Computed values

With HSE06 ΔSCF on r2SCAN+rVV10 geometries, we obtain for an O atom (bonded to C; one of 3 alike) of intact adsorbed dicobalt hexacarbonyl tert-butylacetylene on bare monoclinic ZrO2(-111) (coverage 0.75 per nm²) (remark: its lab check passed, but had no case like this; at best metastable, as a reacted form is lower; less sure, as electrons probably drifted into a level that the hole pulls down) an E_B(O 1s) (adsorbate-free surface E_vac = 0, calibrated to one experimental line) of 538.17 eV and an O 1s binding energy shift relative to the substrate peak of 2.99 eV.
With optB88-vdW//rev-vdW-DF2, we obtain for the reaction BHF2* → BF2* + H* on Rh(100) (remark: not checked against measurements) a ΔE_r (each adsorbed species calculated separately) of -1.05 eV.
With r2SCAN on r2SCAN+rVV10 geometries, we obtain for a C atom (bonded to H, 2 C and Ru, and to Hf of the surface) of intact adsorbed Ru(EtCp)2 on fluorinated monoclinic HfO2(001), with 7.6 bridging F per nm² (coverage 0.95 per nm²) (remark: one of several forms of this termination; the surface is metastable, as it has a lower form) a Q_Bader of C (ground state) of -0.32 e, a final-state partial charge on C from Bader analysis, including the charge of the core hole of -1.29 e and a number of electrons gained by the adsorbate on core-hole formation from Bader analysis, which overestimates the charge transfer of 0.10.
Calculations on the solute Cu on the (111) surface of Co (Fm-3m) (Cu dopant occupying a step-edge Co lattice site, one dopant per 7.3 Å step length, non-reconstructed (332) vicinal slab, 11.3 Å terraces, close-packed B-step with a triangular microfacet) with r2SCAN+rVV10 on rescaled PBEsol geometries yield a local magnetic moment on Cu of 0.0 μB.
Calculations on interstitial C in 3C-SiC (F-43m) (3C polytype, charge 0, D2d symmetry, local vibrational mode: the highest of 2, mainly a stretch of C-C) with r²SCAN (remark: the ground state's spin is unsure) yield a harmonic vibrational frequency of 1432 cm^-1, a harmonic wavenumber ν̃ with the defect's carbon-12 atom replaced by carbon-13 of 1404 cm^-1 and a wavenumber ν̃ in the harmonic approximation (C-13 replacing one C-12 atom 1.38 Å away from the defect's C) of 1404 cm^-1.
Calculations on a Ga atom (bonded to 4 O; 2.96 Å from the defect) at an O vacancy (charge +2; the missing O was bonded to 4 Zn; nearest metals Zn at 1.8 Å, Zn at 2.1 Å, Zn at 2.4 Å, Zn at 2.5 Å and Ga at 3.0 Å) in amorphous Ga-Zn-O with Ga:Zn = 1:1 with r²SCAN (remark: not checked against measurements; a learned potential made the glass; without the cell's charged background, about 0.2 eV higher per unit of positive charge; with the core hole its sign may differ) yield an initial-state gallium 1s core-electron binding energy minus its mean value in the film without defects of 0.28 eV and a Ga 1s binding energy shift in the initial-state approximation, relative to the same atom without the defect of -0.33 eV.
Calculations on thermal ALD of MoSi2 on Si-terminated hexagonal MoSi2(10-11) from MoH2Cp2, then SiH3Cl (doses: 10 Pa for 2 s then 100 Pa for 10 s, with 5 s purges) with a mean-field microkinetic model on optB88-vdW//rev-vdW-DF2 (worse than guessing on published processes) (remark: this model missed its lab check; growth from the precursor alone may be false; the model has no sink for the precursor's carbon, so any that stays limits growth; some by-products' volatility is assumed; no growth of MoSi2, with solid SiC favoured; that may be false, as this functional puts deposition too far uphill; not yet steady) yield a net per-cycle Mo growth at 400 °C of 0.00 atoms/nm² and a net per-cycle Si growth at 400 °C of 0.00 atoms/nm².
Calculations on the band of the bend of NH bonded to two Si (2 modes per cell) at the reacting site before the step N-H* + SiHCl3 → N-SiHCl2* + HCl on β-Si3N4(0001) with 6.0 NH2 and 6.0 NH per nm² (1.5 nm² cell) with GGA-PBEsol (remark: not checked against measurements; rough, from few k-points) yield an infrared band strength per cell, summed over the two in-plane axes of 400 km/mol.
With GGA-PBEsol, we obtain for the band of the rock of CH3 bonded to Al (2 modes per cell) at the reacting site after the step O-H* + O-AlMe2* → (O)2AlMe* + CH4 (earlier: AlMe3 monomer binds at O-H and loses Me as CH4) on a-InGaZnO4 with 6.9 surface OH sites per nm² (in-plane cell area of 1.2 nm²) (remark: not checked against measurements; one small patch, and a learned potential made the glass; another conformer than in r2SCAN+rVV10; the product may have lower forms) an IR band intensity per simulation cell (electric field along the surface normal) of 8.8 km/mol.
With PW6B95-D3(BJ)//ωB97X-D3(BJ), we obtain for the metathesis reaction ScBr3 + SiH2Cl2 → ScHBr2 + SiHBrCl2 in the gas phase (remark: not checked against measurements) an enthalpy change from reactants to products at 298 K of 136.5 kJ/mol.
With HSE06 ΔSCF on r2SCAN+rVV10 geometries, we obtain for a surface Ge atom (bonded to 3 Ge, and to C of the adsorbate; 0.5 Å below the adsorbate-free surface's top heavy atom) beside intact adsorbed MgCp2 on bare Ge(100) in the p(2×2) buckled-dimer reconstruction (adsorption density 0.78 nm⁻²) (remark: its lab check passed, but had no case like this; partly dissociated, with a bond stretched by over 18%; a 3p hole stands in for the 3d one) an E_B(Ge 3d5/2) (adsorbate-free surface E_vac = 0, calibrated to one experimental line) of 33.96 eV and a Ge 3d5/2 binding energy shift relative to the substrate peak of 0.14 eV.
Calculations on an In atom (bonded to 6 O at 2.12 to 2.43 Å) in amorphous In-Zn oxide (In:Zn = 1:3) (defect-free, quenched sample 5) with HSE06 on r2SCAN geometries (remark: such values missed their lab check, which had only other elements; a learned potential made the glass) yield a quadrupole coupling constant C_Q of ¹¹⁵In of 253 MHz.
With ωB97X-D3(BJ), we obtain for the transition state of the gas-phase abstraction Ir(EtCp)(CO)2 + NH2 → Ir(cyclo[C(CH2CH2)CHCHCHCH])(CO)2 + NH3 (on the doublet potential energy surface) a magnitude of the imaginary wavenumber of 1851 cm^-1, a Hirshfeld charge of the first reactant fragment of 0.06 e and a sum of atomic spin populations over the first reactant of 0.48.
Calculations on the reaction Br(surface) + 1/2 F2(g) → F(surface) + 1/2 Br2(g) on Si(100)-(2×1):Br (one Br on each dimer atom) with 5.1 Br per nm² replaced by F (surface area of 1.18 nm² per cell) with RPBE//r2SCAN+rVV10 (remark: r2SCAN+rVV10 missed its lab check on metals) yield a mean ΔE_rxn from zero up to this coverage of -2.50 eV.
With r²SCAN, we obtain for Bi on Hf's site in HfSiO4 (I41/amd) (net spin 1 μB at charge 0 and 0 μB at charge -1) (remark: such values missed their lab check) a full width at half maximum of the emission band at 0 K for electron capture at charge 0 of 0.58 eV.
With RPBE//rev-vdW-DF2, we obtain for the reaction Ni(iPr-dad)2* → Ni(iPr-dad)* + iPr-dad* on Al/Ni-terminated NiAl(110) precovered with 7.3 CH3 per nm² (1.64 nm² cell, iPr-dad: 1,4-diisopropyl-1,4-diazabutadiene) (remark: the clean surface's value is doubtful) a transition-state energy relative to that on the clean surface, both referenced to the gas phase of 1.11 eV.
With r2SCAN+rVV10, we obtain for the reaction Si-N + H2 → Si-H + H-N of one molecule with one Si-N bond in amorphous Si4O5N2 (at one 1.73 Å bond picked as typical, with the attacked Si bonded to 2 O and 2 N, and the leaving N to 3 Si at angles of 131° and 131° to the bond) (remark: this method missed its lab check on reaction energies; a learned potential made the glass; the attacked bond doesn't fully break) a ΔE_rxn (vs. free molecule + empty glass, negative = favourable) of 1.50 eV.
With LAK ΔSCF on r2SCAN geometries, we obtain for an N atom (bonded to 5 Ti at 2.04 to 2.20 Å; 2.3 Å from the defect's centre; in the electrode's outer plane) at Si on Al's site (2.2 Å into the amorphous Al2O3 from the electrode's outer plane) in a stack of amorphous Al2O3 film with TiN(001) top and bottom electrodes and 5.2 × 10¹⁴ cm⁻² of extra oxygen (remark: atoms' shifts narrowly missed their lab check; one small model of the interface; the stack has a lower, rebuilt form) a N 1s BE (vs. E_F, calibrated to one measured line) of 396.40 eV and a N 1s core-electron binding energy (CEBE) minus its mean inside the electrode without the defect of -0.84 eV.
Calculations on MoO(CH2CHCH2)(a) → MoO(a) + CH2CHCH2(a) on the molybdenum (111) surface with RPBE//rev-vdW-DF2 (remark: DFT didn't follow the whole path) yield an activation energy from the adsorbed reactant of 0.47 eV.
With harmonic transition-state theory on optB88-vdW//rev-vdW-DF2, we obtain for the dissociation of adsorbed HCOOH into adsorbed HCOO and H on Ir(211) at an EtCp precoverage of 1.6 nm⁻² (in-plane cell area 1.82 nm²) (remark: the same calculation in rev-vdW-DF2 missed its lab check on clean surfaces' barriers) a log10 of the forward rate constant in s⁻¹ at 200 °C of 13.0, a log10 of the forward rate constant in s⁻¹ at 300 °C of 13.1, a log10 of the forward rate constant in s⁻¹ at 400 °C of 13.1 and a 300 °C reverse rate constant per site at unit coverages, log10(k/s⁻¹) of 2.4.
Calculations on in-plane migration of the substitutional S plus Ir-site vacancy pair along the Σ3 (112)[1-10] symmetric tilt boundary of IrAl with the CsCl structure with RPBE (remark: not checked against measurements) yield a defect formation energy at the boundary minus that of the same defect in bulk IrAl of -0.87 eV.
With r2SCAN+rVV10, we obtain for the reaction Si-Si + H2S → Si-SH + H-Si of one molecule with one Si-Si bond in hydrogenated amorphous silicon carbide (SiC:H) with 42% H (modelled as Si40C44H60) (at one 2.39 Å bond picked as typical, with the attacked Si bonded to 1 H, 2 C and 1 Si, and the leaving Si to 2 C and 2 Si at angles of 95°, 115° and 130° to the bond, with the molecule beside it, before it reacts) (remark: the glass is a bond-switching model) a r(Si_attacked···Si_leaving) of 2.38 Å, a separation between the Si under attack and the incoming molecule's S of 4.52 Å, a separation between the incoming molecule's S and the transferred H of 1.35 Å and a Si···H distance (leaving atom to transferred atom) of 5.37 Å.
With r2SCAN ΔSCF on r2SCAN+rVV10 geometries, we obtain for an F atom (in F5W; bonded to W; F-W 1.86 Å) of reacted WF6 (split into F5W (on Ge and Si) and F (on Si)) on pristine Si0.5Ge0.5(100) with buckled dimers in a p(2×2) arrangement (adsorption density 0.82 nm⁻²) (remark: not checked against measurements; one random arrangement of the alloy; other products may be lower) a F 1s binding-energy shift excluding final-state relaxation, relative to F bound to W in gaseous WF6 of -1.28 eV.
With r2SCAN-D4//ωB97X-D3(BJ), we obtain for the gas-phase insertion pathway from WO2Cl2 + GeH2 to WO2(GeH2Cl)Cl (remark: the same calculation in ωB97M-V missed its lab check on activation energies) a relative enthalpy ΔH of the singlet TS in step 2 of 2 at 298 K (separated reactants as zero) of -133.9 kJ/mol.